Calculated properties

Sn6Mn6Ca [P6/mmm]
functional: r²SCAN
elastic shear modulus: 47 GPa
elastic modulus (E): 111 GPa

PtTi3 [Pm-3n]
functional: OFR2
density: 9.02 g/cc
DOS at the Fermi level: 1.21 per eV per atom